amorphous SiO2 with 4.1 OH per nm², reaction O-H* + GaMe3 → O-GaMe2* + CH4 (first ligand exchange), 1.45 nm² cell by HSE06-D3(BJ)//r2SCAN+rVV10 (remark: r2SCAN+rVV10 missed its lab check on barriers; one patch of a glass that a learned potential made) → activation barrier (from the adsorbed state) 0.37 eV, transition-state energy (relative to the separated reactants) -0.38 eV, reverse barrier (from the adsorbed products) 1.33 eV, overall barrier (largest rise from any state to a later one, desorption included) 0.37 eV
stepped Si(001)-2x1:H surface, SB steps, no rebonding at the edge, reaction SnCl4(g) + H* → SnCl3* + HCl(g) (exchange with a surface group; the two bonds swap partners) at a surface Si atom at a step's edge, 4.73 nm² simulation cell by HSE06-D3(BJ)//r2SCAN+rVV10 with a CCSD(T) cluster correction (remark: not checked against measurements) → activation barrier (from the adsorbed state) 1.99 eV, transition-state energy (relative to the separated reactants) 1.52 eV, reverse barrier (from the adsorbed products) 1.94 eV, overall barrier (largest rise from any state to a later one, desorption included) 1.99 eV
Ir(111) with 5.9×10¹⁴ Cl/cm² on its terrace, etch step *IrCl2 + *Cl → IrCl3(g) (the Ir is an adatom, and takes Cl from the terrace), in-plane supercell area: 1.02 nm2 by rev-vdW-DF2//r2SCAN+rVV10 (remark: not checked against measurements) → activation barrier 0.24 eV, reverse barrier (from the adsorbed products) 0.50 eV
hydroxylated monoclinic HfO₂(-111) surface with 2.3 terminal and 2.3 bridging OH groups per nm², reaction SiMe3(NMe2) → SiMe3* + NMe2* (with further changes of bonds; SiMe3(NMe2) = (dimethylamino)trimethylsilane), 1.31 nm² periodic slab model by r2SCAN+rVV10 (remark: this method missed its lab check on barriers; a lower path may exist) → activation barrier (from the adsorbed state) 1.21 eV, transition-state energy (relative to the separated reactants) -0.04 eV
clean p(2×2)-reconstructed Si₀.₅Ge₀.₅(100) surface with asymmetric dimers, reaction Si2H6 → SiH3* + SiH3*, 1.22 nm² periodic slab model by optB88-vdW//r2SCAN+rVV10 (remark: r2SCAN+rVV10 missed its lab check on barriers; a lower path may exist; one random arrangement of the alloy) → activation barrier (from the adsorbed state) 0.85 eV, transition-state energy (relative to the separated reactants) 0.24 eV
a-Si₃N₄ slab terminated by NH₂ (4.3 nm⁻²) and NH (4.3 nm⁻²), reaction NH2* + aniline → NHPh* + NH3, 1.16 nm² periodic slab model by optB88-vdW//r2SCAN+rVV10 (remark: r2SCAN+rVV10 missed its lab check on barriers; its edge-sharing tetrahedra may be unusually reactive; one patch of a glass that a learned potential made; the adsorbed and transition states count from slightly different forms of the surface; the slab has a lower form) → activation barrier (from the adsorbed state) 1.77 eV
amorphous InGaZnO₄ with an OH coverage of 6.9 nm⁻², etch step *Ga + *OH + HCl(g) + H2O(g) → *Ga-Cl + H2O(g) + H2O(g) (HCl turning OH into H2O, with H2O as the proton's relay, with its Cl going to Ga), in-plane supercell area: 1.16 nm2 by r2SCAN+rVV10 (remark: not checked against measurements; no saddle was found; one patch of a glass that a learned potential made; the barrier from the intact adsorbed state is unknown; the surface is metastable, as it has a lower form) → activation barrier (from the start of the path) 0.00 eV, overall barrier (largest rise from any state to a later one, desorption included) 1.24 eV
bare TiN(100) slab, reaction AlMe2(OiPr) → C5H12AlO* + H* (by C-H scission, with the H going to the surface's N; AlMe2(OiPr) = isopropoxodimethylaluminium), 1.16 nm² periodic slab model by r2SCAN+rVV10 (remark: this method missed its lab check on barriers) → activation barrier (from the adsorbed state) 1.40 eV, transition-state energy (relative to the separated reactants) -1.50 eV
clean tungsten (110) surface, reaction AlMe2* → AlMe* + Me* (further dissociation; following AlMe3 → AlMe2* + Me*; the grafted Al is bonded to four W of the surface), 1.13 nm² simulation cell by r2SCAN+rVV10 (remark: not checked against measurements) → activation barrier (from the start of the path) 0.00 eV, reverse barrier 0.35 eV
Cu native-oxide surrogate, Cu₂O(100) with 5.6 bridging OH per square nanometer, reaction pyridine → C5H4N* + H* (by C-H scission), 1.43 nm² periodic slab model by r2SCAN+rVV10 (remark: this method missed its lab check on barriers) → activation barrier (from the adsorbed state) 1.62 eV, transition-state energy (relative to the separated reactants) 0.85 eV
hydrogenated amorphous silicon nitride (SiN:H) with 20% H (modelled as Si44N62H26), reaction Si-N + H2S → Si-SH + H-N of one molecule with one Si-N bond, at one 1.79 Å bond picked for a low transition state, with the attacked Si bonded to 1 H and 3 N, and the leaving N to 1 H and 2 Si at angles of 119° and 126° to the bond by PBE0-D3(BJ) on r2SCAN+rVV10 geometries (remark: barely checked against measurements; the glass is a bond-switching model; probably about 0.2 eV too low, to judge by coupled cluster on molecules) → activation barrier (from the molecule's lowest state beside the bond) 0.44 eV
4H-SiC(0001), with one OH on each top Si atom, reaction O-H* + HfCl4 → O-HfCl3* + HCl (first ligand exchange), 0.98 nm² simulation cell by ωB97M-V//r2SCAN+rVV10 (remark: r2SCAN+rVV10 missed its lab check on barriers; on the hexagonally stacked one of this polytype's two terraces) → activation barrier (from the adsorbed state) 0.42 eV, transition-state energy (relative to the separated reactants) -0.86 eV, reverse barrier (from the adsorbed products) 0.72 eV, overall barrier (largest rise from any state to a later one, desorption included) 0.42 eV
amorphous Al2O3 with 7.2 OH per nm², reaction C5H10F3OSi* + H* → C5H11F3OSi at a full inhibitor layer of (dimethylamino)dimethyl(3,3,3-trifluoropropyl)silane (bound by SiMe2(C2H4CF3)(NMe2) + H* → SiC5H10F3* + C2H7N; 1.8 per nm²), 1.11 nm² cell by rev-vdW-DF2//r2SCAN+rVV10 (remark: r2SCAN+rVV10 missed its lab check on layers' densities and losses; one patch of a glass that a learned potential made; the slab has a lower form) → activation barrier 1.22 eV, reaction energy (to the adsorbed products) 1.20 eV, reaction energy (to the separated products) 2.45 eV, desorption energy of the gaseous product 1.25 eV